Formula	System	Theory	Remark	Mean O 1s − In 3d core-level binding energy difference minus that of crystalline In2O3 [eV]	Change in the mean core-level separation E_b(O 1s) − E_b(Ga 2p) compared with the β-Ga2O3 crystal [eV]	Mean O 1s − Zn 2p core-level binding energy difference minus that of crystalline ZnO [eV]
amorphous InGaZnO4 of low density (5.53 g/cm³)	defect-free, quenched sample 1	HSE06 ΔSCF on r2SCAN geometries	such values missed their lab check; a learned potential made the glass	-0.03	-0.38	-0.40